[r2SCAN+rVV10//rev-vdW-DF2] c-[CCCHCCH(O)CH]* → CHCCCHCCHO* on Ir(100) (remark: not checked against measurements): reaction energy (each species adsorbed separately) = -2.07 eV
[RPBE//rev-vdW-DF2] reaction Al(C2H5)* → Al* + C2H5* on Al/Cu-terminated η2-CuAl(001) (axes b < c < a) (remark: this method puts whole depositions too far uphill): reaction energy (each species adsorbed separately) = 0.00 eV
[optB88-vdW//rev-vdW-DF2] cleavage of H2O* into OH* + H* on a D0₂₃ ZrAl3(110) slab terminated by Al (remark: not checked against measurements): reaction energy (each species adsorbed separately) = -1.44 eV
[r2SCAN+rVV10//rev-vdW-DF2] CH3N(CH3)CH2CHNCH3* → CH3N(CH3)CH2CHNCH2* + H* on the Al-terminated NiAl(100) surface (remark: not checked against measurements): reaction energy (each species adsorbed separately) = 0.06 eV
[RPBE//r2SCAN+rVV10] Si(100)-(2×1):F with one F on each dimer atom, etch step Cl(g) → Cl (on its neighbour Si), with none of the surface's bonds parted (the first reaction of Cl• near the Si-Si back bond of (*Si)2SiF2; once the site has reacted with 1 F2), 1.18 nm² cell (remark: not checked against measurements; the path was followed in a higher electronic state; without the halogen atom's spin-orbit coupling): reaction energy (from the separated reactants to the product) = -0.92 eV
[PBE0-D3(BJ) on r2SCAN+rVV10 geometries] amorphous ZrSiO4, reaction Si-O + NH3 → Si-NH2 + H-O of one molecule with one Si-O bond, at one 1.64 Å bond picked as typical, with the attacked Si bonded to 4 O, and the leaving O to 1 Si and 2 Zr at angles of 113° and 132° to the bond (remark: the same calculation in r2SCAN+rVV10 missed its lab check on reaction energies; a learned potential made the glass; other bonds change too; the search is unsure in glasses with a metal): reaction energy (from the free gas and the empty glass, negative if favourable) = 1.01 eV
[rev-vdW-DF2//r2SCAN+rVV10] H-terminated Si0.5Ge0.5(100)-(2×1) with one H per dimer atom, etch step (*Si)GeF3 + HF(g) + H2O(g) → *SiH + GeF4(g) + H2O(g) (HF breaking the last Ge-Si back bond, with H2O as the proton's relay; once the site has reacted with 2 HF), at the Ge that starts bonded to F at 1.73, F at 1.75, F at 1.75 and Si at 2.39 Å, whose 2.39 Å bond breaks, 1.22 nm² cell (remark: not checked against measurements; may include the relief of strain in an etched pit; one random arrangement of the alloy): reaction energy (from the separated reactants to the separated products) = 0.33 eV, reaction energy (from the separated reactants to the adsorbed products, before desorption) = -0.47 eV, desorption energy of both gaseous products = 0.79 eV
[rev-vdW-DF2] reaction Al(CH3CH(CH2)CH3)(iPr-amd)* → Al(iPr-amd)* + CH3CH(CH2)CH3* on Al/Cu-terminated θ-CuAl2(101), iPr-amd: N,N'-diisopropylacetamidinate (remark: this method puts whole depositions too far uphill): reaction energy (each species adsorbed separately) = 0.34 eV
[ωB97M-V//r2SCAN+rVV10] beta-Si3N4 (0001) surface bearing 6.0 NH2 and 6.0 NH per nm², etch step (*N)Si(OH)3 + H2O(g) + NH3(g) → *NH + NH3(g) + Si(OH)4(g) (H2O breaking the last Si-N back bond, with NH3 as the proton's relay; once the site has reacted with 2 H2O), 1.50 nm² cell (remark: not checked against measurements): reaction energy (from the separated reactants to the separated products) = -0.08 eV
[HSE06-D3(BJ)//r2SCAN+rVV10] uncovered monoclinic WO3 (001), etch step *OH + *OH → *O + H2O(g) (H2O forming from OH and a neighbouring OH; once the site has reacted with 2 HF), 1.08 nm² cell (remark: not checked against measurements; other bonds change too; the initial surface may have a lower form): reaction energy (to the separated products, at the best site found) = 0.37 eV
[optB88-vdW//rev-vdW-DF2] MoF2* → MoF* + F* on the Si-terminated Mo5Si3(110) surface (remark: this method puts whole depositions too far uphill): reaction energy (each species adsorbed separately) = -0.43 eV
[r2SCAN+rVV10//rev-vdW-DF2] decomposition of Al(CH3)3* to Al(CH3)2* + CH3* on F-covered Al/Ir-terminated IrAl(110) at 9.8 F/nm², 1.02 nm² cell (remark: this method puts whole depositions too far uphill; the surface itself rearranges; the layer rearranges into a higher form than its reference, and a lower one may exist; an adsorbed state may be short-lived; it may split as it lands; the layer has a lower arrangement that the search missed; the search may have missed a lower arrangement of the layer; may include a further rebuilding of the surface): reaction energy (each species adsorbed separately) = -0.34 eV